{"compound": "atomic S on the Si-terminated tetragonal WSi2(112) surface", "system": "1.2 S atoms/nm², most stable site", "method": "RPBE on rescaled rev-vdW-DF2 geometries", "remark": "the same calculation in rev-vdW-DF2 missed its lab check on pure metals", "adsorption energy (S taken from gaseous H2S minus H2, negative if exothermic) [eV]": -0.92}
{"compound": "decomposition of Si3H8* to SiH3SiH2* + SiH3* on CH2CHCH2-covered Ni/Si-terminated NiSi(111) at 1.7 CH2CHCH2/nm²", "system": "supercell area of 1.16 nm²", "method": "optB88-vdW//rev-vdW-DF2", "remark": "the same calculation in rev-vdW-DF2 missed its lab check on clean surfaces' barriers; getting through the layer probably has a higher barrier; the saddle is mainly another motion than the bond's breaking", "activation barrier from the adsorbed reactant [eV]": 0.48, "reverse activation barrier from the separately adsorbed products [eV]": 1.74, "energy of the transition state relative to the gas-phase reactant [eV]": -0.28, "energy of the transition state less that on the clean surface, both relative to the gas [eV]": -0.42}
{"compound": "amorphous In-Zn oxide (In:Zn = 1:2)", "system": "Zn atom (bonded to 4 O; 3.07 Å from the defect) at interstitial H (charge +1; as a hydroxyl; nearest metals Zn at 2.5 Å, Zn at 2.6 Å, Zn at 2.6 Å, Zn at 2.7 Å and Zn at 2.9 Å)", "method": "r²SCAN", "remark": "such values missed their lab check; a learned potential made the glass", "quadrupole coupling C_Q of ⁶⁷Zn [MHz]": 13.7, "field-gradient asymmetry η": 0.55}
{"compound": "lone CO molecule on free-standing monolayer 1H-MoS2 with a hole of one ring made by removing three Mo and three S columns", "system": "chemisorbed", "method": "HSE06-D3(BJ) on r²SCAN+rVV10 geometries", "remark": "one such state, which may not be the lowest", "net spin moment [μB]": 0.00, "size of the largest atomic moment that opposes the main one (in its PAW sphere) [μB]": 0.88, "size of the largest atomic moment (in its PAW sphere) [μB]": 1.12, "calculated gap between the filled and empty levels at Γ (in a periodic sheet of 72 atoms) [eV]": 0.73}
{"compound": "H diffusion along the Σ19 (116)[1-10] symmetric tilt grain boundary in bcc Mo", "method": "RPBE", "remark": "the same calculation in r2SCAN missed its lab check", "activation energy including any defect formation (along [1-10]) [eV]": 0.15, "activation energy including any defect formation (along [33-1]) [eV]": 1.08, "activation energy in the easiest direction minus the bulk's [eV]": -0.01, "activation energy in the easiest direction minus the bulk's, plus the segregation energy [eV]": -0.91}
{"compound": "amorphous SiO2 with an OH coverage of 4.1 nm⁻²", "system": "etch step (*O)2Si(OH)2 + HF(g) + HF(g) → (*O)2SiF(OH) + HF(g) + H2O(g) (HF replacing OH, with a second HF as the proton's relay), site with one Si atom initially bonded to four O atoms (1.60, 1.63, 1.64, 1.64 Å), 1.45 nm² surface cell", "method": "transition-state theory on RPBE//r²SCAN+rVV10", "remark": "r2SCAN+rVV10 missed its lab check on barriers; a higher saddle may lie on the way; one patch of a glass that a learned potential made; one site of one small amorphous model; the surface is metastable, as it has a lower form", "log10 of the rate constant of crossing the barrier in s⁻¹ (from the adsorbed state, 25 °C)": -6.2, "log10 of the rate constant of crossing the barrier in s⁻¹ (from the adsorbed state, 250 °C)": 1.6, "log10 of the rate constant of crossing the barrier in s⁻¹ (from the adsorbed state, 600 °C)": 5.7}
{"compound": "O6Pb2TiZr", "space_group": "R3m, rhombohedral", "system": "Cr at the Pb position, substitutional site 3a, coordination number 9 with O ligands, mean bond length at the site 2.77 Å", "method": "r²SCAN with HSE06 band edges", "remark": "a lower state may be missing; such peaks were too low in GaN; this method missed its lab check on levels", "emission peak if radiative (hole capture at charge 0) [eV]": 0.87}
{"compound": "thermal ALD of Rh on Rh(111) from Rh(EtCp)(CO)2, then chd", "system": "doses: 10 Pa for 2 s then 100 Pa for 10 s, with 5 s purges, chd: 1,3-cyclohexadiene", "method": "a mean-field microkinetic model on optB88-vdW//rev-vdW-DF2 (worse than guessing on published processes)", "remark": "this model missed its lab check; the model has no sink for the precursor's carbon, so any that stays limits growth; self-limited growth, with solid C favoured; not yet steady", "net Rh growth per cycle (300 °C) [atoms/nm²]": 0.19}